Computed values

crystal & symmetry & system & method & remark & result \\
\hline
strontium magnesium tungstate & I4/m & uniaxial strain ∥ [001]: +0.8% & PBEsol & doubtful & hole conductivity effective mass (directional harmonic mean) 2.005 m_e \\
ZrMoMnOs & I-4m2 & - & LDA & - & net spin moment 0.00 μB/atom \\
Mg$_{3}$O$_{2}$Se & P-3m1 & - & PBE & - & average volume per atom 13.1 A^3/atom \\
CaCuSnO$_{4}$ & I4mm & at p = 6 GPa & PBEsol & - & unit-cell edge length a 3.731 Å; cell length c 11.24 Å; mass density 6.077 g cm⁻³; avg. NN distance r$_{NN}$ 2.024 Å; minimum first-shell distance around O 1.872 Å; longest center-to-vertex distance in the O coordination polyhedron 2.272 Å \\
Zn$_{7}$S$_{5}$Se$_{2}$ & R3m & - & PBE & - & average volume per atom 21.2 A^3/atom \\
PdPbBi & I4mm & (001) biaxial strain, ε = +1% & LDA (VWN) & - & N(E$_{F}$) 0.431 states/eV per atom; average v$_{F}$ 8.512 10⁵ m/s \\
SbVBr$_{8}$ & P2 & - & PBE+D3(BJ) & - & formation enthalpy -0.85 eV atom⁻¹ \\
CdFeO2 & P4/mmm & - & PBEsol & - & formation enthalpy -0.94 eV atom⁻¹ \\